First-principles data

With DFT-PBEsol, we obtain for the band of the O-C stretch of CH3 bonded to O (the lower in wavenumber of 2 such; one mode per cell) at the reacting site after the step O-Hf(OMe)3* + H2O → O-Hf(OH)(OMe)2* + MeOH (earlier: Hf(OMe)4 monomer binds at O-H and loses OMe as MeOH) on Q³ α-cristobalite SiO₂(101) surface (4.9 SiOH nm⁻²) (slab model with a cell area of 1.6 nm²) (remark: not checked against measurements; the product may have lower forms) an IR intensity per cell from the dynamic dipole normal to the surface of 11 km/mol.

With DFT-PBEsol, we obtain for the band of the rock of CH3 bonded to Mo and Si (mixed with the rock of CH3 bonded to Si; the highest in wavenumber of 3 such; one mode per cell) at the reacting site before the step Cl* + SiMe3* → SiMe3Cl (earlier: SiMe3Cl dissociates at its bond to Cl) on uncovered (110) face of molybdenum (slab model with a cell area of 1.1 nm²) (remark: not checked against measurements) an IR intensity per cell from the dynamic dipole normal to the surface of 26 km/mol.

With DFT-PBEsol, we obtain for the band of the antisymmetric Si-H stretch of SiH3 bonded to Si (4 modes per cell) at the reacting site after the step Si2H6(g) → SiH3* + SiH3* (at the two atoms of one dimer (bare Si and bare Si)) on Si₀.₇₅Ge₀.₂₅(001) slab with 2×1 reconstruction and H passivation of the remaining surface sites (slab model with a cell area of 2.4 nm²) (remark: not checked against measurements; the product may have lower forms) an IR intensity per cell from the dynamic dipole normal to the surface of 14 km/mol.

Calculations on the band of the antisymmetric Si-H stretch of SiH2 bonded to Cl and Si (one mode per cell) at the reacting site after the step SiH2Cl2(g) → SiH2Cl* + Cl* (at the two atoms of one dimer (bare Si and bare Si)) on Si(001)-(2×1) slab with the remaining surface sites passivated by hydrogen (slab model with a cell area of 2.4 nm²) with rev-vdW-DF2 (remark: not checked against measurements; the product may have lower forms) yield an IR intensity per cell from the dynamic dipole normal to the surface of 3.5 km/mol.

Calculations on the band of the rock of CH3 bonded to Si (the 3rd highest in wavenumber of 3 such; one mode per cell) at the reacting site after the step O-H* + SiMe3(NMe2) → O-SiMe3* + HNMe2 on amorphous HfO₂ surface carrying 6.7 × 10¹⁴ OH/cm² (slab model with a cell area of 1.2 nm²) with rev-vdW-DF2 (remark: not checked against measurements; one small patch, and a learned potential made the glass; the product may have lower forms) yield an IR intensity per cell from the dynamic dipole normal to the surface of 0.0 km/mol.

Calculations on the band of the symmetric Ru-C stretch of CH3 bonded to two Ru (one mode per cell) at the reacting site after the step AlMe3 → AlMe2* + Me* on uncovered (0001) face of ruthenium (slab model with a cell area of 1.0 nm²) with rev-vdW-DF2 (remark: not checked against measurements; the product may have lower forms) yield an IR intensity per cell from the dynamic dipole normal to the surface of 0.2 km/mol.

Calculations on the band of the antisymmetric N-H stretch of weakly hydrogen-bonded NH2 bonded to Si (5 modes per cell) at the reacting site before the step Ru(dmbd)(CO)3 → Ru(dmbd)(CO)2* + CO (dmbd = 2,3-dimethylbutadiene) on β-Si₃N₄(0001) (NH₂: 6.0 nm⁻², NH: 6.0 nm⁻²) (slab model with a cell area of 1.5 nm²) with rev-vdW-DF2 (remark: not checked against measurements) yield an IR intensity per cell from the dynamic dipole normal to the surface of 18 km/mol.

With DFT-PBEsol, we obtain for the band of the bend of GeH bonded to three Ge (4 modes per cell) at the reacting site after the step B2H6(g) → BH3* + BH3(g) (at two bonded surface atoms (bare Ge and bare Ge)) on Ge(110) slab with H atoms on the remaining surface sites (slab model with a cell area of 1.4 nm²) (remark: not checked against measurements; the product may have lower forms) an IR intensity per cell from the dynamic dipole normal to the surface of 1.4 km/mol.

Calculations on the band of the symmetric C-H stretch of CH3 bonded to Al (the lower in wavenumber of 2 such; one mode per cell) at the reacting site before the step AlMe2* → AlMe* + Me* (earlier: AlMe3 monomer dissociates at its bond to Me) on bare amorphous-InGaZnO₄ surface (slab model with a cell area of 1.2 nm²) with DFT-PBEsol (remark: not checked against measurements; one small patch, and a learned potential made the glass; rough, from few k-points) yield a sum of the two in-plane components of the infrared intensity per cell of 64 km/mol.

Calculations on the band of the O-H stretch of hydrogen-bonded OH bonded to two Al (mixed with the O-H stretch of weakly hydrogen-bonded OH bonded to two Al; one mode per cell) at the reacting site after the step O-H* + SiH2Cl2 → O-SiH2Cl* + HCl on hydroxyl-covered (0001) face of alpha-Al₂O₃ with 15.3 bridged OH groups/nm² (slab model with a cell area of 1.4 nm²) with rev-vdW-DF2 (remark: not checked against measurements; the product may have lower forms) yield an IR intensity per cell from the dynamic dipole normal to the surface of 42 km/mol.